compound; space group; case; functional; remark; result
amorphous In-Ga-Zn oxide (In:Ga:Zn = 10:1:1); -; "Ga atom (neighbours O at 1.79, 1.84 and 1.85 Å; H at 1.63 Å; nearest metal In at 3.11 Å; 1.63 Å from the defect) at an O vacancy holding one H (charge +1; as H on metal; the missing O was bonded to 2 In and 1 Ga; nearest metals Ga at 2.0 Å, In at 2.4 Å, In at 2.7 Å, In at 3.1 Å and In at 3.3 Å)"; HSE06 on r2SCAN geometries; "such values missed their lab check; a learned potential made the glass; the sign means little, as η is near 1"; "NQCC C_Q for Ga-71 8.9 MHz; ηQ 0.94"
Cl substituting for Mo at the (211) twin boundary in C11b MoSi2; -; substituting on the most compressed Mo site, one solute atom per 0.85 nm²; r2SCAN; not checked against measurements; bulk-to-segregation-site energy difference for the solute, substitutional in bulk MoSi₂ as reference (negative = exothermic segregation) -1.42 eV
alpha-quartz SiO2; P3221; C on Si's site next to a vacancy of Si, charge -3, spin 1/2, about C1 symmetry, nucleus: Si with 4 O at 1.60 to 1.64 Å, 1.6 Å from the atom with the most spin; PBEsol on HSE06 geometries; HSE06, which gave the structure, may spread the hole too far; local spin population from Voronoi analysis 0.009 electrons
amorphous gallium zinc oxide with an atomic Ga:Zn ratio of 1:2; -; "H atom (neighbours Zn at 1.64 Å (which has 4 O), Zn at 1.79 Å (4 O); nearest O at 2.46 and 2.68 Å) at interstitial H (charge -1; as H on metal; nearest metals Zn at 1.6 Å, Zn at 1.8 Å, Ga at 2.8 Å, Ga at 2.9 Å and Ga at 3.1 Å)"; HSE06 on r2SCAN geometries; "such values missed their lab check, which had only other elements; a learned potential made the glass; usually not the lowest form at this charge"; "²H C_Q 0.063 MHz; ηQ 0.33"
clean RuAl(110); -; "surface Ru atom (bonded to H, 6 Al and 4 Ru, and to Al of the adsorbate; 0.1 Å above the adsorbate-free surface's top heavy atom) beside reacted AlHMe2 (split into C2H6Al (on Ru) and H (on Ru)), 1.00 nm⁻² coverage"; RPBE ΔSCF on r2SCAN+rVV10 geometries; "its lab check passed, but had no case like this; its calibration, in a metal, may not carry over; other products may be lower"; BE(Ru 3d5/2) relative to the Fermi edge with single-line experimental calibration 278.79 eV
a free-standing (101) film of 8 cation layers cut from polar orthorhombic (Pca21) ZrO2; -; polar axis c, with 1 × (3 O replaced by 2 N) on each face per 37 Å² cell, faces named by its polarization as cut; r2SCAN+rVV10; "not checked against measurements; the film left that phase as it relaxed, and what it became depends on the search"; "mean bond length of N bound to 4 cations (inside the film) 2.17 Å; mean Bader charge of N bound to 4 cations (inside the film) -1.68 e"
orthorhombic Hf₀.₅Zr₀.₅O₂ MIM structure with W(001) electrodes; -; model's only W atom bonded to seven W and two O in the electrode in a stack; PBEsol on r2SCAN geometries; "atoms' shifts narrowly missed their lab check; one small model of the interface"; initial-state contribution to the W 4f binding energy shift, referenced to the average over atoms inside the electrode 0.41 eV
Mg–Ag pair (neutral atoms, isolated); -; lowest state found, referenced to the free atoms; scalar-relativistic CCSD(T); not checked against measurements; "interaction energy at a separation of 1.1 Å 62.72 eV; interaction energy at a separation of 1.2 Å 39.83 eV; interaction energy at a separation of 1.3 Å 25.55 eV; interaction energy at a separation of 1.4 Å 16.53 eV; interaction energy at a separation of 1.5 Å 10.73 eV; interaction energy at a separation of 1.6 Å 6.908 eV"
clean (110) surface of tungsten; -; "reaction Mo(PhEt)2 → C16H19Mo* + H* (by C-H scission; Mo(PhEt)2 = bis(ethylbenzene)molybdenum) at a full inhibitor layer of butanal (bound by butanal → C4H7O* + ½ H2; 4.0 per nm²), lateral cell area: 1.48 nm²"; optB88-vdW//r2SCAN+rVV10; not checked against measurements; "transition-state energy relative to the separated reactants 1.34 eV; transition-state energy relative to the adsorbed state 2.36 eV; inhibitor-induced shift in transition-state energy (inhibited minus uninhibited surface, each at its best site) 4.23 eV; reaction energy with the products still adsorbed, referenced to the separated reactants 0.47 eV"
gas-phase silylation Ru(C2H5)Cp(CO)2 + Si2H6 → Ru(SiH3)Cp(CO)2 + SiH3CH2CH3; -; -; PW6B95-D3(BJ)//ωB97X-D3(BJ); "not checked against measurements; part of the path wasn't followed, so the barrier may be higher"; activation enthalpy ΔH‡ at 298 K for the singlet pathway from isolated reactants 170.1 kJ/mol
amorphous Al₂O₃ film surface with an areal OH density of 7.2/nm²; -; "HfCl4 adsorbed on a full inhibitor layer of ethanol (bound by EtOH + OH* → C2H5O* + H2O; 5.4 per nm²), supercell area 1.11 nm², p_gas = 10 Pa"; transition-state theory on HSE06-D3(BJ)//r2SCAN+rVV10; "not checked against measurements; one patch of a glass that a learned potential made; the slab has a lower form; with estimated vibrations"; log10(equilibrium coverage) of the molecularly adsorbed species at 250 °C, as a fraction of sites and with reactions neglected -3.9
ZnGaInO₄; P2/m; nitrogen dopant on an oxygen site, with an ordered cation distribution, O site with local environment 3 In + 1 Zn, mean neighbour distance 2.12 Å, net spin moment 1 μB when the charge is +4 and 2 μB when it is +3, in a metastable geometry when it is +3; DD-r2SCAN; "it has rearranged away from the named sites; one charge is never the lowest (negative U); an unsure charge correction; such values missed their lab check"; "optical ionization energy (vertical) for electron detrapping from charge +3 2.21 eV; vertical luminescence energy for valence-band hole capture, initial defect charge +3 1.87 eV"
H-loss channel forming InH₂(AsH₃)⁻ in DEA to gaseous InH₃(AsH₃); -; -; B2GP-PLYP-D3(BJ)//ωB97X-D3(BJ); not checked against measurements; thermodynamic threshold (T = 0 K) 1.75 eV
BPSG with an atomic ratio B:P:Si = 3:2:14 (modeled as Si₂₈B₆P₄O₇₅); -; reaction P-O + H2O → P-OH + H-O of one molecule with one P-O bond, attack at P 4-fold coordinated by O, leaving O linked to 1 P and 1 Si with a 122° bond angle, one 1.58 Å bond chosen for low product energy; PBE0-D3(BJ) on r2SCAN+rVV10 geometries; "barely checked against measurements; the glass is a bond-switching model; other bonds change too; probably about 0.2 eV too low, to judge by coupled cluster on molecules"; "ETS (vs. free gas + empty glass) 1.31 eV; activation energy relative to the molecule's lowest-energy state next to the bond 1.81 eV"
wz-AlN with a cation-site Sc concentration of 16.7%; -; unstressed, disorder represented by a single Al₄₀Sc₈N₄₈ quasirandom cell; LDA; the same calculation in r2SCAN+rVV10 missed its lab check; "high-frequency dielectric constant perpendicular to the c axis 4.91; ε∞,∥ 5.17"
a Si dangling bond (backed by two C and one N) near the interface of nitrided SiO2 on 4H-SiC(11-20); -; 0.6 Å into the 4H-SiC from interface 1, total charge 0, reaction: Si• + HF → Si-F + H; r2SCAN; "one path at one site in one model; the products have a lower arrangement; only H's modes are counted; not checked against measurements"; "ZPE correction to the forward barrier (H) -0.180 eV; forward-barrier shift from zero-point motion with deuterium -0.127 eV; zero-point correction to the reverse barrier with hydrogen 0.003 eV; zero-point contribution to the barrier of the back reaction with deuterium 0.002 eV; ZPE(final state) − ZPE(initial state), H isotope -0.183 eV; ZPE correction to the reaction energy (D) -0.130 eV"
bcc Mo(211) roughened by a two-layer-high mound of about one monolayer of its own atoms; -; surface cell area 146 Å²; LAK + Boltzmann transport; the same calculation in r2SCAN missed its lab check; "degree of diffuse electron scattering, 1 - p (0 when purely specular) 0.787; thickness-normalized surface resistivity contribution, Δρ·t per surface, thick film, current-direction average 9.34 μΩ cm nm; dρ/d(1/t) per surface in the thick-film limit, J ∥ [11̄1̄] 8.18 μΩ cm nm; dρ/d(1/t) per surface in the thick-film limit, J ∥ [011̄] 10.49 μΩ cm nm"
TiN; Fm3̄m; one-dimensional strain normal to (100), laterally clamped; RPBE; -; "true stress at 1.2% tensile strain 6.13 GPa; true stress at 3% tensile strain 13.6 GPa; true stress at 6% tensile strain 22.7 GPa"
baddeleyite-type HfO₂; -; lanthanum dopant on a hafnium site next to an interstitial hydrogen atom, total magnetic moment 1 μB for q = +1 and 0 μB for q = 0, metastable configuration at q = 0; r2SCAN; "one charge would lose its carrier to a band; such values missed their lab check"; "effective harmonic phonon energy of the q = +1 potential energy curve in the +1/0 configuration coordinate diagram 20 meV; E_rel (q = 0, from the q = +1 geometry) 1.18 eV; mean number of phonons emitted (Huang–Rhys factor) on relaxing in charge state 0 from the charge +1 geometry 37; effective harmonic phonon energy of the q = 0 potential energy curve in the +1/0 configuration coordinate diagram 27 meV; full width at half maximum of the emission band at 0 K for electron capture at charge +1 0.56 eV"
SnP; I4mm; -; RPBE + Boltzmann transport; the same calculation in r2SCAN missed its lab check; "phonon-limited electrical resistivity along a at 295 K 7.56 μΩ·cm; phonon-limited electrical resistivity along c at 295 K 68.2 μΩ·cm; orientationally averaged phonon-limited resistivity at 295 K 10.7 μΩ·cm"
gaseous Co(EtCp)2; -; -; ωB97M(2)//PBE0-D3(BJ); a ground state's spin is unsure; energy of the quartet relative to the doublet 144.6 kJ/mol
the gas-phase reaction InMe2(StBu) → InMe2 + StBu; -; -; PBE0-D3(BJ); -; "d(In-S) to the leaving ligand in the reactant 2.398 Å; overall Wiberg-Mayer bond order between the leaving ligand and the rest of the complex 1.04; relaxed bond stiffness (inverse compliance) of the bond being cleaved 166 N/m; q_Bader(LG), reactant (LG = leaving group) -0.48 e; vertical electronic dissociation energy (unrelaxed fragments) 320 kJ/mol"
the gas-phase dissociative ionization e⁻ + GaF2(OH) → GaF2 + OH⁺ + 2 e⁻; -; -; B2GP-PLYP-D3(BJ)//ωB97X-D3(BJ); not checked against measurements; thermodynamic threshold (T = 0 K) 17.18 eV
4H-SiC(0001) surface with one OH bonded to each topmost Si atom; -; "N atom (in C8H25HfN4; bonded to 2 C and Hf; accepting an H bond from O; one of 2 alike) of reacted Hf(NMe2)4 (turned into C8H25HfN4 (with H from the slab, on O)), 1.02 nm⁻² coverage"; HSE06 ΔSCF on r2SCAN+rVV10 geometries; "its lab check passed, but had no case like this; an idealized termination; other products may be lower"; N 1s XPS peak position on a binding-energy scale zeroed at the adsorbate-free surface's vacuum level and calibrated with one measured line 402.84 eV